Calculated properties

| crystal | space group | method | remark | energy of mixing from Cu2HfTe3 and Cu2ZrTe3 in the C2/m structure [meV/atom] |
|---|---|---|---|---|
| Cu4HfZrTe6 | Cm | DFT-r2SCAN | doubtful: it includes the strain energy of another functional's geometry | 0.167 |